Crystal; Case; Method; Remark; Binding energy of the Ta 4f7/2 photoemission line (zero at the Fermi level, calibrated using one measured line) [eV]
uncovered, distorted (100) face of TaN in its cubic phase; "surface Ta atom (bonded to H and 5 N; 0.5 Å below the adsorbate-free surface's top heavy atom) beside reacted HCl (split into Cl (on Ta) and H (on Ta)), coverage 0.65 per nm²"; r2SCAN ΔSCF on r2SCAN+rVV10 geometries; "its lab check passed, but had no case like this; the thin slab distorts; the surface is metastable, as it has a lower form; the slab is probably too thin, so it may be 0.4 eV off; its calibration, in a metal, may not carry over; other products may be lower"; 23.76